Computed values

[MACE-MPA-0 (machine-learned potential)] ordered Si₀.₅Ge₀.₅O₂ [P6₃] (remark: doubtful: the cell and its end members may not have kept one structure): mixing energy relative to SiO₂ and GeO₂ in the P6322 structure = 9.175 meV/atom